Q: What does HSE06 give for N at the S position (N_S) in BaLa2ZnS5 (space group I4/mcm) (Wyckoff position 16l (0.15, 0.65, 0.36))?
A: The trap level Et − Ev (2+/+) is 0.58 eV, the trap depth Ec − Et (2+/+) is 1.75 eV, the trap level Et − Ev (+/−) is 0.91 eV and the trap depth Ec − Et (+/−) is 1.42 eV.

Q: What does r2SCAN give for the Mo-vacancy pair (Mo_W–V_S) in tungstenite (WS2) (space group P6_3/mmc)?
A: The trap level Et − Ev (0/−) is 0.71 eV.

Task: estimate the r²SCAN with HSE06 band edges result for N at the Se position (N_Se) in CuMg2AlSe4 (space group I-42m) (remark: further charges may be stable).
Answer: trap level Et − Ev (0/−) 0.74 eV and trap depth Ec − Et (0/−) 1.97 eV

Task: estimate the HSE06 result for a S vacancy (V_S) in ordered Mg0.4Zn0.6Se0.2S0.8 (space group I-4m2) (crystallographic site 4f, (x, y, z) = (0, 0.5, 0.05)) (remark: further charges may be stable).
Answer: trap level Et − Ev (2+/0) 1.98 eV, trap depth Ec − Et (2+/0) 1.55 eV, trap level Et − Ev (0/2−) 3.24 eV and trap depth Ec − Et (0/2−) 0.29 eV

Task: estimate the HSE06 result for Si on P's site in BaSi7P10 (space group P1) (site 1a at 0.92 0.64 0.17).
Answer: trap level Et − Ev (+/−) 0.94 eV and trap depth Ec − Et (+/−) 0.44 eV

Q: What does HSE06 give for a H interstitial (H_i) in antimonselite (Sb2Se3) (remark: The perfect crystal gains by a distortion that a defect or a carrier set off in another calculation, so it is probably unstable at 0 K, and these numbers are for the undistorted form)?
A: The trap level Et − Ev (+/0) is 0.87 eV and the trap depth Ec − Et (+/0) is 0.01 eV.

Q: What does r²SCAN with HSE06 band edges give for a Cd self-interstitial (Cd_i) in ordered Mg0.5Cd0.5O (space group R3m) (remark: further charges may be stable)?
A: The trap level Et − Ev (2+/+) is 2.04 eV and the trap depth Ec − Et (2+/+) is 0.14 eV.

Task: estimate the r2SCAN result for the Li-W pair (Li_Zn–W_In) in InGaZnO4 (space group P2/m) (ordered alloy).
Answer: trap level Et − Ev (2+/+) 1.51 eV and trap level Et − Ev (+/0) 2.14 eV